Within HSE, Hf-on-Al substitutional defect near the amorphous HfO2/amorphous Al2O3 heterointerface (d = 0.4 Å from interface 1 into a-Al2O3, local coordination 5 × O) (remark: one site in one model; shallow levels aren't counted) is found to have a stable charge with the Fermi level at the VBM of amorphous HfO2 of 1 e and a stable charge with the Fermi level at the CBM of amorphous HfO2 of -1 e.